When Zn_2 cluster on Si(100)-(2×1) with H on both dimer atoms, one apiece (without surface reaction) is calculated with rev-vdW-DF2 (remark: the same calculation in r2SCAN+rVV10 missed its lab check), the energy of the non-flat (heaped or upright) geometry referenced to the flat-lying geometry is 0.04 eV. When the conversion of [Hf(H$_{3}$SiO$_{4}$)(OH)$_{5}$]²⁻ and H$_{4}$SiO$_{4}$ to [Hf(H$_{3}$SiO$_{4}$)$_{2}$(OH)$_{4}$]²⁻ and H$_{2}$O in the aqueous phase (ligand, in any protonation state: silicate) is calculated with PBE0-D3(BJ)/SMD//B3LYP-D4 with no outer waters (remark: not checked against measurements, and ωB97M-V/SMD's mean absolute error on binding constants is 9.3 log units), the log10 equilibrium constant (25 °C) is 7.6. When the aqueous-phase conversion of H$_{3}$PO$_{4}$ and TiF$_{3}$(OSi(OH)$_{3}$) to TiF$_{3}$(OP(O)(OH)$_{2}$) and Si(OH)$_{4}$ (1 M undissociated species in pure water, implicit solvent only) is calculated with LC-ωPBE-D3(BJ)/SMD//B3LYP-D4 (remark: checked against only a few measurements), the Gibbs free energy change for the reaction at 25 °C is 9.1 kJ/mol. We ran DD-PBE0 on r2SCAN+rVV10 geometries on perovskite BaZrO$_{3}$ with 1 Sc and 1 Ta both substituting for Zr per 8 formula units (energetically most favorable arrangement found, stress-free cell (P4/mmm)) (remark: not checked against measurements; its symmetry isn't settled) and found that its calculated band gap is 4.63 eV. When the gas-phase reaction SiCl(CH$_{3}$)$_{3}$ + HI → SiClI(CH$_{3}$)$_{2}$ + CH$_{4}$ is calculated with transition-state theory with Eckart tunneling on r2SCAN-D4//ωB97X-D3(BJ) (remark: the same calculation in ωB97M-V missed its lab check on rates), the log10(k$_{∞}$/cm³ molecule⁻¹ s⁻¹) at 100 °C is -32.4, the log10(k$_{∞}$/cm³ molecule⁻¹ s⁻¹) at 200 °C is -28.4, the log10(k$_{∞}$/cm³ molecule⁻¹ s⁻¹) at 300 °C is -25.7 and the log10(k$_{∞}$/cm³ molecule⁻¹ s⁻¹) at 400 °C is -23.9. When Mo interstitial in a-As$_{2}$Se$_{3}$ (charge state q = 0, arithmetic mean over cells) is calculated with r2SCAN (remark: a learned potential made the glass; a saddle is unconfirmed), the Bader charge of molybdenum (Mo) at the saddle point of the diffusion hop is 1.13 e, the total spin moment at the transition state (TS) of the hop is 0.0 μB, the shortest interatomic distance to Mo at the migration transition state is 2.35 Å and the strain energy of the glass at the transition state of migration is 4.47 eV. We ran rev-vdW-DF2 on HCl on Si-terminated tetragonal WSi$_{2}$(112) with 12.1 preadsorbed F atoms per nm² (lateral cell area: 1.24 nm²) (remark: the surface itself rearranges; the layer has a lower arrangement that the search missed; the search may have missed a lower arrangement of the layer; may include a further rebuilding of the surface) and found that its net Bader charge of the adsorbate is 0.03 e, its ΔΦ$_{ads}$ is -0.09 eV and its highest unscaled harmonic adsorbate frequency ω$_{max}$ is 2825 cm^-1. When the band of the bend of OH bonded to Si (mixed with the bend of OH bonded to Ru and Si; the lower in wavenumber of 2 such; one mode per cell) at the reacting site before the step O-H* + O-Ru(EtCp)* → (O)2Ru* + EtCpH (earlier: Ru(EtCp)(dmpd) binds at O-H and loses dmpd as Hdmpd; dmpd = 2,4-dimethylpentadienyl) on amorphous SiO$_{2}$ slab bearing 4.1 OH per square nanometer of surface (A$_{cell}$ = 1.5 nm²) is calculated with PBEsol (remark: such values missed their lab check in r2SCAN+rVV10; one small patch, and a learned potential made the glass), the band position (harmonic approximation) is 958 cm^-1. We ran HSE06 on Te-substitutional In in freestanding ML 2H-MoTe$_{2}$ (remark: a charge is only barely stable; such values missed their lab check) and found that its (0/+1) thermodynamic transition level above the valence band edge is 0.13 eV, its (0/+1) thermodynamic transition level below the conduction band edge is 1.44 eV and its (+1/0) transition level referenced to vacuum is -5.09 eV. We ran r2SCAN on r2SCAN+rVV10 geometries on the reaction Ti-O + NH3 → Ti-NH2 + H-O of one molecule with one Ti-O bond in a-SrTiO$_{3}$ (for the bond that gave the lowest TS in the search) (remark: barely checked against measurements; a learned potential made the glass; probably about 0.2 eV too low, to judge by coupled cluster on molecules; the search is unsure in glasses with a metal; the attacked bond doesn't fully break) and found that its E$_{TS}$ − E(lowest state of the molecule beside the bond) is 0.17 eV. We ran harmonic transition-state theory on rev-vdW-DF2 on the reaction TiO(CH3CH(CH3)O)* → Ti(CH3CH(CH3)O)* + O* on N/Ti-terminated TiN(100) (remark: this method missed its lab check on barriers) and found that its 200 °C forward rate constant, log10(k/s⁻¹) is -16.2, its 300 °C forward rate constant, log10(k/s⁻¹) is -11.0, its 400 °C forward rate constant, log10(k/s⁻¹) is -7.4 and its log10 of the site-normalized backward rate constant in s⁻¹ at unit coverages, 300 °C is 9.9. We ran r2SCAN on r2SCAN+rVV10 geometries on an S atom (in F4S; bonded to 4 F) of reacted SF6 (split into F4S (on La) and 2 × F (on La)) on La$_{2}$O$_{3}$(0001) (hexagonal phase, clean surface) (adsorption density 0.83 nm⁻²) (remark: other products may be lower; a little less sure, as it converged slowly) and found that its atoms-in-molecules (AIM) charge on S with the core vacancy present and its charge counted is 2.05 e and its ΔN$_{Bader}$ of the adsorbate (core-hole state minus ground state, overestimates charge transfer) is 0.44. When the silicon-yttrium pair ($\mathrm{Si_{Ge}}$–$\mathrm{Y_{Ge}}$) in hexagonal germanium dioxide (charge -1, atom: Y with 4 O at 2.10 to 2.12 Å, part of the defect) is calculated with PBEsol ΔSCF on r2SCAN geometries (remark: such values missed their lab check, which had only other elements), the Y 3d BE shift referenced to the yttrium-on-germanium defect with charge -1 is 0.02 eV. We ran r2SCAN+rVV10//rev-vdW-DF2 on N$_{2}$O on acac-precovered Ir(111) (3.1 acac/nm²) (1.61 nm² cell, acac: acetylacetonate) (remark: the layer has a lower arrangement that the search missed; the search may have missed a lower arrangement of the layer; a rough estimate, and no saddle) and found that its ΔE$_{pen}$ of the molecule through the layer, relative to the free gas-phase molecule is 0.17 eV. We ran HSE06 on the sulfur-vacancy pair ($\mathrm{S_{N}}$–$\mathrm{V_{Al}}$) in wurtzite aluminum nitride (charge 0, spin 1, about Cs symmetry, nucleus: N with 4 Al at 1.89 to 1.90 Å, 2.9 Å from the atom with the most spin, mean of 2 alike, the lower in isotropic coupling's size of 2 such) and found that its isotropic part of the nitrogen-14 hyperfine tensor is 1.73 MHz, its axial part b of the ¹⁴N hyperfine interaction (A∥ = a$_{iso}$ + 2b) is 0.91 MHz, its ¹⁴N nuclear quadrupole coupling constant is -0.04 MHz, its N↑ − N↓ in the atom's Voronoi cell is 0.030 electrons, its s contribution to the site's PAW-sphere spin magnetisation is 0.002 electrons and its atomic p spin population ρ$_{p}$ (PAW sphere) is 0.022 electrons. When the O atom (of those within 4 Å) whose 1s level changes most at an O vacancy holding two H (charge 0) in gallium zinc oxide (amorphous, 1 Ga per 5 Zn) is calculated with LAK ΔSCF on r2SCAN geometries (remark: not checked against measurements; a learned potential made the glass; most sites include a lasting rearrangement of the glass), the mean shift in O 1s core-electron binding energy (ΔCEBE) across 8 sites, measured from the oxygen average in the defect-free film is -0.34 eV, the O 1s core-level shift (CLS) from the mean O 1s BE of the defect-free film, minimum across 8 sites is -0.95 eV, the highest of 8 site-resolved oxygen 1s binding-energy shifts, with the oxygen mean in the defect-free film taken as zero is 0.61 eV, the O 1s ΔBE spread (1σ over 8 sites) is 0.55 eV, the ΔE$_{B}$(O 1s) averaged over the 3 sites with a first coordination shell of 1 Ga and 2 Zn, measured from the mean O value in the film without defects is -0.36 eV and the mean O 1s core-level binding-energy shift over the 3 sites bonded to 3 Zn (relative to the O mean in the defect-free film) is -0.75 eV. When the etch reaction CuCl2(s) + 2 NH3(g) → Cu(NH2)2(g) + 2 HCl(g) of crystalline CuCl$_{2}$ (C2/m) is calculated with r2SCAN+rVV10, the overall reaction energy per atom removed is 3.49 eV. We ran ωB97M-V/SMD//B3LYP-D4 on Si–N bond cleavage in SiF$_{3}$-N(CH$_{3}$)$_{2}$ (a cluster model of SiCN) by F⁻ in aqueous solution (3 extra explicit H2O, [etchant] = 1 M, associative pathway) (remark: this method missed its lab check) and found that its relative electronic energy of the pre-reactive complex (separated reactants set to zero) is -22.7 kJ/mol, its E$_{el}$(TS1, Si-F formation) − E$_{el}$(separated reactants) is -24.4 kJ/mol, its electronic energy of adduct IM1 with respect to the separated reactants is -85.5 kJ/mol, its E$_{el}$(TS2, Si–O forming) − E$_{el}$(separated reactants) is -61.5 kJ/mol, its electronic energy of the second intermediate (adduct) relative to the isolated reactants is -72.6 kJ/mol and its TS3 electronic energy relative to the sum of the isolated reactant energies (3-fold H transfer) is -67.5 kJ/mol. We ran LAK on r2SCAN geometries on an O atom (bonded to 1 In and 2 Ga; 3.24 Å from the defect) at an O vacancy (charge 0; the missing O was bonded to 1 In and 2 Ga; nearest metals Ga at 1.5 Å, In at 1.9 Å, Ga at 2.4 Å, In at 3.2 Å and Ga at 3.6 Å) in indium gallium oxide (amorphous, 1 In per 2 Ga) (remark: such values missed their lab check; a learned potential made the glass) and found that its electric quadrupole coupling constant C_Q of the O-17 nucleus is 4.72 MHz. We ran r2SCAN on substitutional F on the C site at the Si core of the basal 90° Shockley partial dislocation in silicon carbide (SiC) (P6$_{3}$mc, no. 186) (4H polytype, Burgers vector 1/3⟨1-100⟩, line along ⟨11-20⟩, glide plane (0001), core structure: glide set, with the single-period reconstruction, one defect per 12.3 Å of line) (remark: this method missed its lab check in Si; the clean core has a lower form, which was corrected for) and found that its defect–dislocation interaction energy at defect charge q = +1, with attraction counted as positive is 2.25 eV, its defect–dislocation interaction energy at defect charge q = 0, with attraction counted as positive is 2.95 eV and its defect–dislocation interaction energy at defect charge q = -1, with attraction counted as positive is 3.73 eV. When the gas-phase abstraction Al(CH3CH(CH3)O)(CH3)2 + H → Al(CH3CH(CH2)O)(CH3)2 + H2 is calculated with r2SCAN-D4//ωB97X-D3(BJ), the enthalpy change of the reaction at 298 K is -20.2 kJ/mol. We ran r2SCAN on a substitutional osmium impurity at the iridium site ($\mathrm{Os_{Ir}}$) in iridium oxide (IrO$_{2}$) (P4$_{2}$/mnm, no. 136) (chemical potentials bounded by the elemental phases or spontaneous vacancy formation, competing compounds not considered) (remark: not checked against measurements) and found that its defect formation energy of dissolved Os, Ir-rich chemical potentials, bulk Os reference is -0.54 eV and its defect formation energy of dissolved Os, O-rich chemical potentials, bulk Os reference is -3.40 eV. We ran PBEsol ΔSCF on HSE06 geometries on an O atom (bonded to 1 H at 0.98 Å and 2 Al at 1.78 to 1.87 Å; bonded to the added H; 2.4 Å into the amorphous Al2O3 from the interface) at an O vacancy with added 2 H (charge +4; 1.1 Å into the amorphous Al2O3 from the interface) in a stack of amorphous Al$_{2}$O$_{3}$/amorphous InGa$_{3}$Zn$_{2}$O$_{8}$ heterostructure (remark: atoms' shifts narrowly missed their lab check; one small model of the interface; includes a wider rearrangement of the stack; an unsure alignment; atoms move off their sites; the passivant doesn't stay bonded at the defect) and found that its ΔBE(O 1s) vs. the interior mean of defect-free amorphous Al$_{2}$O$_{3}$ is 3.13 eV, its initial-state part of ΔE$_{B}$(O 1s) w.r.t. the mean E$_{B}$ of interior sites in amorphous Al$_{2}$O$_{3}$ with the defect absent is 2.76 eV and its O 1s CLS, screening part (ref. mean line inside defect-free a-Al$_{2}$O$_{3}$) is 0.37 eV. We ran PBEsol on rescaled r2SCAN geometries on interstitial F in W2C (P-31m) (most stable site, F next to 8 C and 6 W, F taken from F2 gas) (remark: not checked against measurements) and found that its solution energy without ZPE correction is 0.42 eV and its energy of dissolution (r2SCAN ZPVE included) is 0.42 eV. When the etch step (*Ge)(*Si)(*SiCl)GeCl + Cl2(g) → (*Ge)(*Si)GeCl2 + *SiCl2 (Cl2 breaking the Ge-Si dimer bond) on Si0.5Ge0.5(100)-(2×1), with one Cl on each dimer atom (at the Ge that starts bonded to Cl at 2.16, Si at 2.41, Si at 2.47 and Ge at 2.44 Å, whose 2.47 Å bond breaks, 1.22 nm² cell) is calculated with r2SCAN+rVV10 (remark: one random arrangement of the alloy), the d(Ge–Cl) of the new bond in the product is 2.23 Å and the d(Si–Cl) of the new bond in the product is 2.09 Å. When the reaction SiH2Cl2(g) → SiHCl2* + H* (dissociative adsorption; SiHCl2 goes to the Sn atom and H to the Ge atom) at the two atoms of one dimer (bare Ge and bare Sn) on otherwise H-terminated Ge(001)-(2×1) (lateral cell area of 2.56 nm²) is calculated with transition-state theory on rev-vdW-DF2//r2SCAN+rVV10 (remark: r2SCAN+rVV10 missed its lab check on barriers; one fragment hasn't reached its own site; the saddle may be that of another motion), the log₁₀ of the rate of crossing the barrier from the gas, per free site, in s⁻¹, at p = 1 Torr and T = 300 °C is -0.3, the log₁₀ of the rate of crossing the barrier from the gas, per free site, in s⁻¹, at p = 1 Torr and T = 400 °C is 0.0, the log₁₀ of the rate of crossing the barrier from the gas, per free site, in s⁻¹, at p = 1 Torr and T = 500 °C is 0.3, the log10[k(300 °C)/s⁻¹], starting from an intermediate is 8.2, the log10[k(400 °C)/s⁻¹], starting from an intermediate is 8.9 and the log10[k(500 °C)/s⁻¹], starting from an intermediate is 9.4. When a substitutional fluorine impurity (F_O) in amorphous In-Ga-Zn-O of composition In:Ga:Zn = 1:1:4 (O site originally coordinated by two Ga at 1.84 and 1.88 Å and two Zn at 2.02 and 2.25 Å) is calculated with HISS (remark: a learned potential made the glass; not checked against measurements; one site in one model; includes a lasting rearrangement of the glass), the Fermi level, counted upwards from the conduction band minimum, at which the ion takes two electrons and parts into a neutral O vacancy and a distant ion (charge +1) is 0.42 eV. We ran binary-encounter-Bethe (BEB) theory on Hartree-Fock orbitals with an ωB97M-V threshold on gaseous SnMeBr3 (name: tribromo(methyl)tin) (remark: not checked against measurements) and found that its total ionization cross section at an incident electron energy of 12 eV is 0.430 Å². When the conversion of adsorbed NH$_{3}$ and adsorbed fluorine into adsorbed NH$_{2}$ and adsorbed HF on Hf/N-terminated HfN(100) is calculated with rev-vdW-DF2 (remark: this method missed its lab check; freeing the products takes more than this barrier; the path's real top is probably higher; only an estimate, as no saddle converged; a reactant or product has no intact minimum), the activation barrier with respect to the separately adsorbed reactants is 1.72 eV. When the reaction Al(Me-amd)(C2H5)* → Al(Me-amd)* + C2H5* on Al/Cu-terminated θ-CuAl2(101) (Me-amd: N,N'-dimethylacetamidinate) is calculated with rev-vdW-DF2 (remark: this method puts whole depositions too far uphill), the reaction energy with each species adsorbed separately is 0.16 eV. When a substitutional aluminum impurity at the yttrium site ($\mathrm{Al_{Y}}$) in C-type yttrium oxide (Y sublattice position coordinated by 6 O atoms, mean separation 2.28 Å, total spin magnetization 0 μB (charge state 0), 1 μB (charge state -1)) is calculated with HSE06 (remark: from an extrapolated curve; such values missed their lab check), the Franck–Condon shift d$_{FC}$ in charge state -1, from the geometry of charge state 0 is 1.02 eV and the Huang–Rhys factor in charge state -1, starting from the geometry of charge state 0 is 26. When w-ZnO with 8.33% In and 4.17% compensating vacancies on the cation sublattice (cell and ions relaxed to zero stress, single Zn$_{42}$In$_{4}$O$_{48}$ SQS cell) is calculated with r2SCAN (remark: not checked against measurements), the static k value perpendicular to the c-axis at fixed strain is 8.99 and the ε$_{33}$^S (static) is 12.65.